Q: What does r2SCAN+rVV10 give for one H2 molecule in MgAl<sub>2</sub>O<sub>4</sub> with an amorphous structure (at one cell's bottleneck, in a ring of 4 Al and 4 O atoms, centred 1.66 Å from the nearest atom of the undisturbed glass, closest contact H to O 1.93 Å, at the transition state) (remark: a learned potential made the glass; bonds of the glass change; a lower path may be missing)?
A: The highest harmonic normal-mode frequency of the gas species with the glass network fixed is 4360 1/cm, the 2nd highest harmonic eigenfrequency of the guest with the glass immobilised is 1210 1/cm, the guest harm. vib. freq. (3rd highest, glass fixed) is 1180 1/cm, the ω<sub>harm</sub> of the guest (4th highest mode, fixed host) is 1030 1/cm and the ω<sub>harm</sub> of the guest (5th highest mode, fixed host) is 580 1/cm.

Task: estimate the r2SCAN+rVV10 result for one Cl2 molecule in TiSi<sub>2</sub>O<sub>6</sub> with an amorphous structure (static geometry at the minimum-energy site of one simulation cell, centre 3.06 Å from the closest atom of the guest-free glass, closest contact Cl···O = 2.50 Å) (remark: a learned potential made the glass; for the intact gas, which may also react with the glass).
Answer: highest harmonic normal-mode frequency of the gas species with the glass network fixed 540 1/cm, 2nd highest harmonic eigenfrequency of the guest with the glass immobilised 150 1/cm, guest harm. vib. freq. (3rd highest, glass fixed) 140 1/cm, ω<sub>harm</sub> of the guest (4th highest mode, fixed host) 100 1/cm, ω<sub>harm</sub> of the guest (5th highest mode, fixed host) 90 1/cm and ω<sub>harm</sub> of the guest (6th highest mode, fixed host) 60 1/cm

Task: estimate the r2SCAN+rVV10 result for one Xe atom in regular-density glassy SiO<sub>2</sub> (structure created by bond switching) (static geometry at the minimum-energy site of one simulation cell, centre 2.8 Å from the closest atom of the guest-free glass, closest contact Xe···O = 3.04 Å) (remark: the glass is a bond-switching model).
Answer: highest harmonic normal-mode frequency of the gas species with the glass network fixed 100 1/cm, 2nd highest harmonic eigenfrequency of the guest with the glass immobilised 50 1/cm and guest harm. vib. freq. (3rd highest, glass fixed) 40 1/cm

Q: What does r2SCAN+rVV10 give for one CH4 molecule in GeS<sub>2</sub> with an amorphous structure (static geometry at the minimum-energy site of one simulation cell, centre 3.13 Å from the closest atom of the guest-free glass, closest contact H···S = 2.91 Å) (remark: a learned potential made the glass)?
A: The highest harmonic normal-mode frequency of the gas species with the glass network fixed is 3140 1/cm, the 2nd highest harmonic eigenfrequency of the guest with the glass immobilised is 3130 1/cm, the guest harm. vib. freq. (3rd highest, glass fixed) is 3110 1/cm, the ω<sub>harm</sub> of the guest (4th highest mode, fixed host) is 3000 1/cm, the ω<sub>harm</sub> of the guest (5th highest mode, fixed host) is 1530 1/cm and the ω<sub>harm</sub> of the guest (6th highest mode, fixed host) is 1510 1/cm.

Q: What does r2SCAN+rVV10 give for one triplet O2 molecule in Nb<sub>2</sub>O<sub>5</sub> with an amorphous structure (at one cell's bottleneck, in a ring of 6 Nb and 6 O atoms, centred 2.33 Å from the nearest atom of the undisturbed glass, closest contact O to O 2.57 Å, at the transition state) (remark: a learned potential made the glass; bonds of the glass change; the search can miss sites where the gas takes an electron or reacts)?
A: The highest harmonic normal-mode frequency of the gas species with the glass network fixed is 1590 1/cm, the 2nd highest harmonic eigenfrequency of the guest with the glass immobilised is 230 1/cm, the guest harm. vib. freq. (3rd highest, glass fixed) is 200 1/cm, the ω<sub>harm</sub> of the guest (4th highest mode, fixed host) is 190 1/cm and the ω<sub>harm</sub> of the guest (5th highest mode, fixed host) is 120 1/cm.

Q: What does r2SCAN+rVV10 give for one N2 molecule in BSG (Si<sub>30</sub>B<sub>8</sub>O<sub>72</sub>, B:Si = 4:15) (static geometry at the minimum-energy site of one simulation cell, centre 3.21 Å from the closest atom of the guest-free glass, closest contact N···B = 3.11 Å) (remark: the glass is a bond-switching model)?
A: The highest harmonic normal-mode frequency of the gas species with the glass network fixed is 2500 1/cm, the 2nd highest harmonic eigenfrequency of the guest with the glass immobilised is 90 1/cm, the guest harm. vib. freq. (3rd highest, glass fixed) is 80 1/cm, the ω<sub>harm</sub> of the guest (4th highest mode, fixed host) is 70 1/cm and the ω<sub>harm</sub> of the guest (5th highest mode, fixed host) is 50 1/cm.

Task: estimate the r2SCAN+rVV10 result for one H2O molecule in ZrSiO<sub>4</sub> with an amorphous structure (static geometry at the minimum-energy site of one simulation cell, centre 2.42 Å from the closest atom of the guest-free glass, closest contact H···O = 1.60 Å) (remark: a learned potential made the glass; bonds of the glass change; for the intact gas, which may also react with the glass).
Answer: highest harmonic normal-mode frequency of the gas species with the glass network fixed 3500 1/cm, 2nd highest harmonic eigenfrequency of the guest with the glass immobilised 2950 1/cm, guest harm. vib. freq. (3rd highest, glass fixed) 1610 1/cm, ω<sub>harm</sub> of the guest (4th highest mode, fixed host) 990 1/cm, ω<sub>harm</sub> of the guest (5th highest mode, fixed host) 820 1/cm and ω<sub>harm</sub> of the guest (6th highest mode, fixed host) 610 1/cm

Task: estimate the r2SCAN+rVV10 result for one Ar atom in SnO<sub>2</sub> with an amorphous structure (static geometry at the minimum-energy site of one simulation cell, centre 2.06 Å from the closest atom of the guest-free glass, closest contact Ar···O = 2.70 Å) (remark: a learned potential made the glass; bonds of the glass change).
Answer: highest harmonic normal-mode frequency of the gas species with the glass network fixed 250 1/cm, 2nd highest harmonic eigenfrequency of the guest with the glass immobilised 140 1/cm and guest harm. vib. freq. (3rd highest, glass fixed) 100 1/cm